DFT results

r²SCAN run on AuAl(100) surface (P2_12_12_1) finished: E_surf = 0.61 J/m^2
r²SCAN run on ordered GaSb0.5P0.5(102) surface (I-42d) finished: E_surf = 0.69 J/m^2
r²SCAN+rVV10 run on LiGdHg7Zn7Se8S8(11-3) surface (Cm) finished: E_surf = 0.49 J/m^2
r²SCAN run on Ni6V2O9(2-1-12) surface (P-31c) finished: E_surf = 1.28 J/m^2
r²SCAN run on Ru2RhGe3 (P212121), (111) surface finished: E_surf = 1.55 J/m^2
r²SCAN run on Chevrel-phase MgMo3Se4(100) surface (P-1) finished: E_surf = 0.47 J/m^2
r²SCAN run on Ca2GaAlO5(001) surface (Pnma) finished: E_surf = 1.45 J/m^2
r²SCAN run on monocalcium aluminate(101) surface (P2_1/m) finished: E_surf = 1.22 J/m^2
r²SCAN+rVV10 run on ZnIn10Al8SiP20 (P1), (12-1) surface finished: E_surf = 1.00 J/m^2
r²SCAN+rVV10 run on HgIn6Te4(101) surface (P-1) finished: E_surf = 0.43 J/m^2
r²SCAN run on Hf2Ta8CuC9N2(0001) surface (R-3m) finished: E_surf = 1.29 J/m^2
r²SCAN run on Ra2InSb2F(101) surface (P4_2/mcm) finished: E_surf = 0.48 J/m^2
r²SCAN run on ThPd6Sn (Fm-3m), (111) surface finished: E_surf = 1.25 J/m^2
r²SCAN+rVV10 run on Cs2ZrSnTe4(101) surface (Pbcm) finished: E_surf = 0.36 J/m^2
r²SCAN run on lanthanum rhodate(001) surface (Pnma) finished: E_surf = 1.54 J/m^2
r²SCAN run on Al3TaW3N8(10-12) surface (P6_3/mmc) finished: E_surf = 2.55 J/m^2
r²SCAN run on KAgGaAlO4(10-1) surface (Pc) finished: E_surf = 1.03 J/m^2
r²SCAN run on ThTeS(201) surface (Pnma) finished: E_surf = 0.62 J/m^2
r²SCAN run on Ca2PbZrO6(10-14) surface (R3) finished: E_surf = 1.05 J/m^2
r²SCAN run on La5Th3Ge6 (P1), (001) surface finished: E_surf = 1.06 J/m^2
r²SCAN+rVV10 run on cesium nitrate(121) surface (Pmmn) finished: E_surf = 0.28 J/m^2
r²SCAN+U run on NiScAlO4(110) surface (P4_122) finished: E_surf = 1.67 J/m^2
r²SCAN run on nickel(II) sulfide(111) surface (P4_2/m), ISPIN = 1 finished: E_surf = 0.90 J/m^2
r²SCAN run on pentavanadium octasulfide(0001) surface (P6_3/mmc) finished: E_surf = 0.78 J/m^2
r²SCAN run on BeSnAs2(320) surface (Pna2_1) (remark: perhaps lowered by a distortion) finished: E_surf = 0.81 J/m^2
r²SCAN run on barium tetratitanate(012) surface (Pmmn) finished: E_surf = 0.82 J/m^2
r²SCAN+rVV10 run on C3F4(102) surface (Pbcn) finished: E_surf = 0.14 J/m^2
r²SCAN+rVV10 run on Lu2HfSnS6(111) surface (Fdd2) finished: E_surf = 0.62 J/m^2
r²SCAN run on ordered Ta0.5Nb0.5N(10-11) surface (P-6m2) finished: E_surf = 2.45 J/m^2
r²SCAN run on Ca2Ti4O7(101) surface (I4/mmm) finished: E_surf = 1.01 J/m^2
r²SCAN run on Mo9Zn7Al20 (C2/m), (62-1) surface finished: E_surf = 1.79 J/m^2
r²SCAN+rVV10 run on NiPd3Te4Se4(0001) surface (P3m1), ISPIN = 1 finished: E_surf = 0.37 J/m^2